First-principles data

Crystal	Space group	Theory	Real part of the relative permittivity at 633 nm	Imaginary dielectric function ε2(633 nm)
Sc2MnZn3	P63/mmc	r2SCAN	-6.8	15
Lu3Ru2Cu	P4/mmm	r2SCAN	-0.18	13
AlAgSc	P-62m	r2SCAN	-3.2	23
Ti6PtC4	Cmcm	r2SCAN	5.3	15
GaZn3O4	I-42m	r2SCAN	-0.59	0.26
Pd3Rb2P2	C2	r²SCAN+rVV10	3.2	7.7
In3PdNb12	Pmmm	r2SCAN	-8.0	30
Zr5Zn4Al	P4/mmm	r2SCAN	7.0	26